Crystal, Case, Functional, Si-Si distance in the transition state (breaking bond) [Å], Magnitude of the transition state's imaginary frequency (rigid slab) [cm-1], Net Bader charge on the adsorbate in the transition state [e], Zero-point correction to the forward barrier [eV]
dissociation step Si3H8(a) → SiH3SiH2(a) + SiH3(a) on the Si-terminated CoSi2(111) slab with extra Si preadsorbed at an areal density of 16.1 nm⁻², 1.12 nm² of surface per periodic cell, rev-vdW-DF2, 2.59, 290, -0.07, -0.04